Crystal	Space group	lab value	Theory	Remark	Result
Pt5Cu2Al	Pbam	-	r²SCAN	-	real part ε_1 of the complex permittivity for 633 nm light -13; absorptive part ε_2 of the complex permittivity for 633 nm light 21
Ti4MoFe3	P4/mmm	-	r²SCAN	-	imaginary part of the interband dielectric function at 0.5 eV 32; imaginary part of the interband dielectric function at 0.75 eV 32; imaginary part of the interband dielectric function at 1 eV 36; imaginary part of the interband dielectric function at 1.25 eV 30; imaginary part of the interband dielectric function at 1.5 eV 29; imaginary part of the interband dielectric function at 2 eV 38
Mg4PdAgAu2	R-3m	-	r²SCAN	-	L* 89; a* value -2; b* value -2; colour coordinate C* (CIELAB) 3
CaSbF5	C2/c	-	r²SCAN	-	Bader volume averaged over Ca sites 12.1 Å^3; Bader volume averaged over Sb sites 19.8 Å^3; Bader volume averaged over F sites 17.6 Å^3
YPdAu2	Pmmn	-	r²SCAN	-	elastic stiffness constant C11 184 GPa; elastic stiffness constant C12 85.5 GPa; elastic stiffness constant C13 89.2 GPa; elastic stiffness constant C22 225 GPa; elastic stiffness constant C23 92.2 GPa; elastic stiffness constant C33 195 GPa
Cu3Fe4CmO12	Im-3	-	HSE06	-	max abs(m_Cm) within atomic spheres 6.65 Bohr magnetons; largest magnitude of the magnetisation integrated over one Fe-centred atomic sphere 3.98 Bohr magnetons
Mg3HgO4	Pmn21	-	r²SCAN	-	m*_h,∥c 0.76 m_e; hole effective mass along [100] 6.6 m_e; b-axis hole effective mass 23 m_e
FePtSb4	P2/m	-	r²SCAN	metallic, and in good metals electrons carry most of the heat	ratio of bulk to shear moduli (K/G) 1.80; compressional wave velocity 4.20 km/s; transverse elastic wave velocity v_t 2.37 km/s; average acoustic velocity 2.64 km/s; Θ_D 279 K; κ_ph,min 0.63 W/mK
CrFeIr	P-6m2	-	r²SCAN	-	distance between the nearest chromium and iron atoms 2.39 Å; shortest Ir–Ir bond length 2.64 Å
Hf4Ru7As6	Im-3m	-	r²SCAN	-	mean atomic volume 15.7 Å³/atom
Rb2Pt(CN)4	Imma	-	r²SCAN shifted to the HSE06 gap	-	threshold energy for direct absorption of 1 per micrometer 3.49 eV; computed absorption edge offset above E_g 0.01 eV; threshold energy for direct absorption of 10 per micrometer 3.62 eV; absorption coefficient at 589 nm from direct transitions 0.00 per μm; ideal solar cell efficiency for a 0.5 μm thick absorber with direct absorption only 1.3 %
Sn3Te3Se	P21/m	-	HSE06	-	computed electronic band gap E_g with SOC included 0.00 eV
CsSbBr4	P21/c	-	r²SCAN+rVV10	-	EFG V_zz (Cs) -3.50 ×10²¹ V/m²; η of the EFG at Cs 1; absolute value of the nuclear quadrupole coupling constant of cesium 0.291 MHz; max. NQR freq. (Cs) 0.056 MHz; EFG V_zz (Sb) -10.2 ×10²¹ V/m²; η of the EFG at Sb 0.62
Cs2RbTlCl4	P2/m	-	r²SCAN+rVV10	-	convex hull distance ΔE_hull 36 meV per atom; cohesive energy of the solid 3.26 eV per atom; ρ_calc 3.89 g cm⁻³; heat of formation with spin-orbit effects included -1.986 eV per atom
YAl	Cmcm	-	r²SCAN	-	shortest Al–Al bond length 2.63 Å; distance between the nearest yttrium and aluminum atoms 3.13 Å
Ba3ZnIn	Cmcm	-	r²SCAN+rVV10	-	DOS(E_F) 0.62 per eV per atom
La3Zn2In3	Immm	-	r²SCAN	-	imaginary part of the interband dielectric function at 0.5 eV 49; imaginary part of the interband dielectric function at 0.75 eV 42; imaginary part of the interband dielectric function at 1 eV 40; imaginary part of the interband dielectric function at 1.25 eV 30; imaginary part of the interband dielectric function at 1.5 eV 27; imaginary part of the interband dielectric function at 2 eV 27
α-manganese monoarsenide	P63/mmc	band gap 0 eV (metallic, no gap)	HSE06	-	computed bandgap 0.00 eV
Cs3NaTh2Te6	C2/m	-	r²SCAN+rVV10	-	computed spin-orbit-corrected direct band-gap energy 1.35 eV
ScZnGa	P63mc	-	r²SCAN	-	compression modulus 91 GPa
Ba2NiC2	P-3m1	-	r²SCAN	-	orbital-resolved DOS at E_F for Ba 5d (eV⁻¹ per Ba atom) 0.61; orbital-resolved DOS at E_F for Ni 3d (eV⁻¹ per Ni atom) 0.26; orbital-resolved DOS at E_F for C 2p (eV⁻¹ per C atom) 0.23
CuAgGa	P4/nmm	-	r²SCAN	-	C_abs/V of a small sphere in water (400–700 nm) 16 μm²/μm³; C_abs/V of a small sphere in water (700–1350 nm) 3.4 μm²/μm³
PuCoBC	P4/nmm	-	r²SCAN	-	ΔE_f -0.34 eV per atom
CoCr3(PO4)4	Pm	-	r²SCAN+U	-	mean net atomic charge of Co from Bader analysis 1.84 e; mean net atomic charge of Cr from Bader analysis 1.98 e; mean net atomic charge of P from Bader analysis 3.87 e; mean net atomic charge of O from Bader analysis -1.45 e